According to DFT-r2SCAN, Ca₆In₂O (#225) has a D_calc of 3.29 g/cm^3, an energy above the convex hull of competing phases of 46 meV/atom, a cohesion energy of 3.25 eV per atom and an electronic density of states at the Fermi level N(E_F) of 0.50 per eV per atom. According to r2SCAN+rVV10, Al₄Se₃ (#58) has a volume per atom of 21.7 Å³/atom.